Task: estimate the r2SCAN result for a neutral Mo-on-V antisite (next to 8 Mo and 6 V) in V3Mo2Pd (space group P4/mmm) (24-atom cell).
Answer: electronic density of states near the Fermi level (within about 0.4 eV) 0.963 states/eV per atom

Task: estimate the PBEsol result for the neutral tin vacancy (3-fold site) in Ca$_3$Pd$_2$Sn$_3$ (space group P$\bar{1}$) (supercell size: 32 atoms).
Answer: electronic density of states near the Fermi level (within about 0.4 eV) 0.431 states/eV per atom